Computed values

GGA-PBEsol gives NbWC in Pmn21 a crystallographic density Dx of 12.38 g cm⁻³, a ⟨dNN⟩ of 2.122 angstrom, a lattice constant a of 3.033 angstrom, a b-axis length of 5.347 angstrom, a unit-cell edge length c of 4.777 angstrom and an average of the 3 shortest interatomic distances from the Nb site of 2.166 angstrom. r²SCAN gives Ga2Al2La in P-3m1, trigonal a crystallographic density Dx of 4.825 g cm⁻³, a ⟨dNN⟩ of 2.689 angstrom, a lattice constant a of 4.279 angstrom, a unit-cell edge length c of 7.213 angstrom and an average of the 4 shortest interatomic distances from the Ga site of 2.592 angstrom. r²SCAN predicts that perovskite TaKO3 (+1.2% (001) biaxial strain) has a crystallographic density Dx of 6.840 g cm⁻³, a ⟨dNN⟩ of 2.172 angstrom, a shortest center-to-vertex distance in the Ta coordination polyhedron of 1.990 angstrom, a largest Ta–ligand distance in the first coordination shell of 2.022 angstrom and a lattice strain perpendicular to the (001) planes of -0.422 %. In experiments on unstrained TaKO3 (cubic perovskite, Pm-3m), the density is 7.022 g/cm³ (calculated from crystal structure). GGA-PBEsol gives YAu2 in I4/mmm a crystallographic density Dx of 13.26 g cm⁻³, a ⟨dNN⟩ of 2.971 angstrom, a lattice constant a of 3.681 angstrom, a unit-cell edge length c of 8.928 angstrom and an average of the 10 shortest interatomic distances from the Y site of 2.993 angstrom. Measurements on it find a = 3.691, c = 8.959 Å (MoSi2 type). GGA-PBEsol gives NaCl-type HfC a crystallographic density Dx of 12.92 g cm⁻³, a ⟨dNN⟩ of 2.305 angstrom, a lattice constant a of 4.609 angstrom and an average of the 6 shortest interatomic distances from the Hf site of 2.305 angstrom. Experiment gives it a density of 12.76 g/cm³ (fcc) and a = 4.636 Å (powder, X-ray diffraction). r²SCAN predicts that TiMoC2 in R-3m, rhombohedral has a crystallographic density Dx of 6.828 g cm⁻³, a ⟨dNN⟩ of 2.164 angstrom, a lattice constant a of 3.055 angstrom, a unit-cell edge length c of 15.15 angstrom and an average of the 6 shortest interatomic distances from the Ti site of 2.159 angstrom. GGA-PBEsol gives hcp Zn in P63/mmc, hexagonal a crystallographic density Dx of 7.734 g cm⁻³, a ⟨dNN⟩ of 2.645 angstrom, a lattice constant a of 2.645 angstrom, a unit-cell edge length c of 4.634 angstrom and an average of the 12 shortest interatomic distances from the Zn site of 2.710 angstrom. Measurements on it find a density of 7.14 g/cm³ (hexagonal close-packed) and a = 2.66, c = 4.95 Å (hcp). GGA-PBEsol gives Lu2YNa3S6 in C2/m, monoclinic a crystallographic density Dx of 4.513 g cm⁻³, a ⟨dNN⟩ of 2.723 angstrom, a lattice constant a of 6.720 angstrom, a b-axis length of 11.64 angstrom, a unit-cell edge length c of 6.958 angstrom and a lattice parameter β (conventional cell) of 108.8 degrees. GGA-PBEsol predicts that antifluorite Rb2S in Fm-3m, cubic (-1.2% (110) biaxial strain) has a crystallographic density Dx of 3.033 g cm⁻³, a ⟨dNN⟩ of 3.289 angstrom, a shortest center-to-vertex distance in the Rb coordination polyhedron of 3.289 angstrom, a largest Rb–ligand distance in the first coordination shell of 3.321 angstrom and a lattice strain perpendicular to the (110) planes of 1.099 %. When unstrained Rb2S (cubic, Fm-3m) is measured, the density is 2.91 g/cm³ (298 K). GGA-PBEsol gives rock-salt ScAs a crystallographic density Dx of 5.027 g cm⁻³, a ⟨dNN⟩ of 2.705 angstrom, a lattice constant a of 5.411 angstrom and an average of the 6 shortest interatomic distances from the As site of 2.705 angstrom. When ScAs (Fm-3m) is measured, a = 5.49 Å (rock-salt). GGA-PBEsol predicts that TiAl2B6 in R-3m has a crystallographic density Dx of 3.649 g cm⁻³, a ⟨dNN⟩ of 1.939 angstrom, a lattice constant a of 5.167 angstrom, a unit-cell edge length c of 9.843 angstrom, a mean Ti–neighbor distance (12 nearest neighbors) of 2.378 angstrom and a mean Al–neighbor distance (12 nearest neighbors) of 2.379 angstrom. r²SCAN gives RuWN in P4/nmm, tetragonal a crystallographic density Dx of 14.39 g cm⁻³, a ⟨dNN⟩ of 2.302 angstrom, a lattice constant a of 2.815 angstrom, a unit-cell edge length c of 8.708 angstrom and an average of the 5 shortest interatomic distances from the W site of 2.137 angstrom. GGA-PBEsol gives MgGeO2 in R-3m, rhombohedral a crystallographic density Dx of 4.755 g cm⁻³, a ⟨dNN⟩ of 2.191 angstrom, a lattice constant a of 3.121 angstrom, a unit-cell edge length c of 16.01 angstrom and an average of the 6 shortest interatomic distances from the Ge site of 2.361 angstrom. GGA-PBEsol gives Al3Ta in P4/mmm, tetragonal a crystallographic density Dx of 6.617 g cm⁻³, a ⟨dNN⟩ of 2.782 angstrom, a lattice constant a of 2.782 angstrom, a unit-cell edge length c of 8.491 angstrom and an average of the 8 shortest interatomic distances from the Al site of 2.834 angstrom. Experimentally, Al3Ta (I4/mmm) has a density of 7.02 g/cm³ (given as specific gravity). GGA-PBEsol gives rock-salt SrSe in Fm-3m (+1.5% uniaxial strain along [001]) a crystallographic density Dx of 4.601 g cm⁻³, a ⟨dNN⟩ of 3.092 angstrom, a shortest center-to-vertex distance in the Se coordination polyhedron of 3.092 angstrom, a largest Se–ligand distance in the first coordination shell of 3.144 angstrom and a mean lateral strain ε_lat of -0.180 %. Experiment gives unstrained SrSe (rock-salt, Fm-3m) a density of 4.53 g/cm³ (calculated density). GGA-PBEsol gives c-BN (uniaxially strained by -3% along [110]) a crystallographic density Dx of 3.596 g cm⁻³, a ⟨dNN⟩ of 1.537 angstrom, a shortest center-to-vertex distance in the N coordination polyhedron of 1.537 angstrom, a largest N–ligand distance in the first coordination shell of 1.563 angstrom and a mean lateral strain ε_lat of 0.328 %. Measurements on unstrained BN (c-BN, F-43m) find a density of 3.487 g/cm³ (298 K).